Calculated properties

Within PBE, a neutral Sn antisite on the Zn site (SnZn) in a sheet of Sn₂ZnO₃ (tin zinc oxide) (36-atom cell) is found to have a vertical height h between the lowest and highest atoms of 2.921 Å, an average outward movement of the atoms coordinating the defect site of -0.081 Å and a maximum host-atom displacement of 0.444 Å.
Within PBEsol, a neutral O vacancy defect (VO) in a sheet of tungsten difluoride dioxide (WO₂F₂) (20-atom cell) is found to have a vertical height h between the lowest and highest atoms of 4.026 Å and a maximum host-atom displacement of 2.321 Å.
Within PBEsol, Br on the Se site (BrSe) in a sheet of TiSSe (25% Br) is found to have a vertical height h between the lowest and highest atoms of 3.060 Å, a mean dopant–neighbour distance over the 3 closest atoms of 2.629 Å and an areal strain based on area per atom of 0.812 %.
P on the Se site (PSe) in a sheet of molybdenum diselenide (MoSe₂) (12.5% P) was studied in PBEsol, where its vertical height h between the lowest and highest atoms equals 3.354 Å, its mean dopant–neighbour distance over the 3 closest atoms equals 2.375 Å and its areal strain based on area per atom equals 0.276 %.
Within PBEsol, a neutral Hf vacancy defect (VHf) in a sheet of ordered Hf₀.₅Zr₀.₅Se₂ (36-atom cell) is found to have a vertical height h between the lowest and highest atoms of 3.268 Å, an average outward movement of the atoms coordinating the defect site of -0.019 Å and a maximum host-atom displacement of 0.237 Å.
Within PBEsol, Bi substituting for Ti in a sheet of TiMoTe4 (16.7% Bi) is found to have a vertical height h between the lowest and highest atoms of 4.469 Å, a mean dopant–neighbour distance over the 8 closest atoms of 3.114 Å and an areal strain based on area per atom of 1.964 %.
A neutral Se vacancy defect (VSe) in a sheet of SnSSe (36-atom cell) was studied in PBE, where its vertical height h between the lowest and highest atoms equals 3.442 Å, its average outward movement of the atoms coordinating the defect site equals 0.321 Å and its maximum host-atom displacement equals 0.357 Å.
Within PBEsol, a (111) film of zirconium (Zr) (about 10 Å thick, with Hf for the outermost Zr) is found to have a vertical height h between the lowest and highest atoms of 7.452 Å and a nearest-neighbour separation between a substitutional atom and the host film of 3.009 Å.